- RbLa2CoO5 [P4/mbm]: DFT-HSE06 calculated band gap 3.16 eV
- MgCoRhSi [F-43m]: DFT-HSE06 calculated band gap 0.00 eV
- RbFeTc2O8 [P-3m1]: DFT-HSE06 calculated band gap 0.00 eV
- Bi8Ti4O21 [C2]: DFT-HSE06 calculated band gap 2.77 eV
- LaInO3 (lanthanum indate) [Imma]: DFT-HSE06 calculated band gap 4.23 eV
- C11H18O4 [P-1]: DFT-HSE06 calculated band gap 6.60 eV
- Cs6SCl2 [Pnnm]: DFT-HSE06 calculated band gap 0.00 eV
- Sr3Mg8Zn3 [Immm]: DFT-r2SCAN calculated band gap 0.00 eV
- Cu2ZnSI2 [Cmc21]: r2SCAN+rVV10 calculated band gap 1.64 eV
- CsRhTeO6 [P312]: DFT-HSE06 calculated band gap 1.78 eV
- ZrFe3Si2 [C2/m]: DFT-r2SCAN calculated band gap 0.00 eV
- KAgO2 [Pmmm]: DFT-r2SCAN calculated band gap 0.98 eV
- Sc2CI2 [P-3m1]: DFT-HSE06 calculated band gap 0.74 eV
- tetragonal magnesium orthotitanate: DFT-HSE06 calculated band gap 5.23 eV
- BaLa2BeO5 [P21/c]: DFT-HSE06 calculated band gap 5.41 eV
- Sr2AgSb [Fm-3m]: DFT-HSE06 calculated band gap 0.28 eV
- C10H8N2O4 [P21]: DFT-HSE06 calculated band gap 3.66 eV
- NaCuUS4 [P21/m]: DFT-r2SCAN calculated band gap 0.00 eV
- SrCa2PN [P4/mmm]: DFT-HSE06 calculated band gap 1.17 eV
- KCrS2 (potassium chromium disulfide) [R-3m]: DFT-HSE06 calculated band gap 2.47 eV
- FrPd2S3 [R-3m]: DFT-HSE06 calculated band gap 1.81 eV
- PdCr2Te4 [Fd-3m]: DFT-HSE06 calculated band gap 0.00 eV
- Cs2AgF8 [C2/m]: DFT-HSE06 calculated band gap 1.62 eV
- Cu2PtBr5 [P1]: DFT-HSE06 calculated band gap 0.85 eV